Q: What does r2SCAN meta-GGA give for LaIr3Ga2 (space group #191)?
A: The unscreened plasma frequency is 5.44 eV, the root mean square (RMS) electron velocity on the Fermi surface is 5.75 ×10⁵ m/s, the ρ·λ is 11.2 ×10⁻¹⁶ Ω m², the min. plasma freq. is 3.44 eV, the maximum plasma energy ħω_p is 8.06 eV and the ρλ along the most favorable axis is 5.77 ×10⁻¹⁶ Ω m².

Q: What does r2SCAN meta-GGA give for CuAg8Zn2 (space group C2/m)?
A: The unscreened plasma frequency is 8.08 eV, the root mean square (RMS) electron velocity on the Fermi surface is 12.3 ×10⁵ m/s, the ρ·λ is 9.63 ×10⁻¹⁶ Ω m², the min. plasma freq. is 7.70 eV, the maximum plasma energy ħω_p is 8.30 eV and the ρλ along the most favorable axis is 9.15 ×10⁻¹⁶ Ω m².

Q: What does r2SCAN meta-GGA give for Y8Ge3PS4 (space group #166)?
A: The unscreened plasma frequency is 2.88 eV, the root mean square (RMS) electron velocity on the Fermi surface is 6.59 ×10⁵ m/s, the ρ·λ is 39.9 ×10⁻¹⁶ Ω m², the min. plasma freq. is 2.84 eV, the maximum plasma energy ħω_p is 2.90 eV and the ρλ along the most favorable axis is 38.8 ×10⁻¹⁶ Ω m².

Task: estimate the r2SCAN meta-GGA result for Pd5PtCu4 (space group #123).
Answer: unscreened plasma frequency 5.53 eV, root mean square (RMS) electron velocity on the Fermi surface 4.43 ×10⁵ m/s, ρ·λ 8.79 ×10⁻¹⁶ Ω m², min. plasma freq. 4.44 eV, maximum plasma energy ħω_p 6.00 eV and ρλ along the most favorable axis 7.23 ×10⁻¹⁶ Ω m²

Task: estimate the r2SCAN meta-GGA result for Ti3VCo2 (space group P4/mmm).
Answer: unscreened plasma frequency 3.52 eV, root mean square (RMS) electron velocity on the Fermi surface 2.74 ×10⁵ m/s, ρ·λ 12.2 ×10⁻¹⁶ Ω m², min. plasma freq. 3.29 eV, maximum plasma energy ħω_p 3.63 eV and ρλ along the most favorable axis 11.7 ×10⁻¹⁶ Ω m²

Q: What does r2SCAN meta-GGA give for Tc2As3 (space group #2)?
A: The unscreened plasma frequency is 1.29 eV, the root mean square (RMS) electron velocity on the Fermi surface is 1.85 ×10⁵ m/s, the ρ·λ is 59.5 ×10⁻¹⁶ Ω m², the min. plasma freq. is 0.86 eV, the maximum plasma energy ħω_p is 1.67 eV and the ρλ along the most favorable axis is 37.6 ×10⁻¹⁶ Ω m².

Q: What does r2SCAN meta-GGA give for Pd7AgP2 (space group #139)?
A: The unscreened plasma frequency is 4.19 eV, the root mean square (RMS) electron velocity on the Fermi surface is 4.73 ×10⁵ m/s, the ρ·λ is 15.3 ×10⁻¹⁶ Ω m², the min. plasma freq. is 4.06 eV, the maximum plasma energy ħω_p is 4.43 eV and the ρλ along the most favorable axis is 14.9 ×10⁻¹⁶ Ω m².

Task: estimate the r2SCAN meta-GGA result for Zr2PtAl3 (space group #166).
Answer: unscreened plasma frequency 2.08 eV, root mean square (RMS) electron velocity on the Fermi surface 3.36 ×10⁵ m/s, ρ·λ 41.0 ×10⁻¹⁶ Ω m², min. plasma freq. 1.67 eV, maximum plasma energy ħω_p 2.26 eV and ρλ along the most favorable axis 36.4 ×10⁻¹⁶ Ω m²

Q: What does r2SCAN+rVV10 give for La3SnO (space group #65)?
A: The unscreened plasma frequency is 2.87 eV, the root mean square (RMS) electron velocity on the Fermi surface is 3.40 ×10⁵ m/s, the ρ·λ is 22.0 ×10⁻¹⁶ Ω m², the min. plasma freq. is 2.43 eV, the maximum plasma energy ħω_p is 3.23 eV and the ρλ along the most favorable axis is 17.8 ×10⁻¹⁶ Ω m².

Task: estimate the r2SCAN meta-GGA result for Rh4Zn3Ge (space group #166).
Answer: unscreened plasma frequency 5.56 eV, root mean square (RMS) electron velocity on the Fermi surface 7.55 ×10⁵ m/s, ρ·λ 12.6 ×10⁻¹⁶ Ω m², min. plasma freq. 5.12 eV, maximum plasma energy ħω_p 5.77 eV and ρλ along the most favorable axis 12.0 ×10⁻¹⁶ Ω m²

Task: estimate the r2SCAN meta-GGA result for MgZr2Cu2 (space group #127).
Answer: unscreened plasma frequency 2.76 eV, root mean square (RMS) electron velocity on the Fermi surface 2.57 ×10⁵ m/s, ρ·λ 18.4 ×10⁻¹⁶ Ω m², min. plasma freq. 2.38 eV, maximum plasma energy ħω_p 3.40 eV and ρλ along the most favorable axis 13.2 ×10⁻¹⁶ Ω m²

Q: What does r2SCAN meta-GGA give for ThTcAsN (space group #129)?
A: The unscreened plasma frequency is 2.84 eV, the root mean square (RMS) electron velocity on the Fermi surface is 4.47 ×10⁵ m/s, the ρ·λ is 28.9 ×10⁻¹⁶ Ω m², the min. plasma freq. is 0.44 eV, the maximum plasma energy ħω_p is 3.46 eV and the ρλ along the most favorable axis is 19.4 ×10⁻¹⁶ Ω m².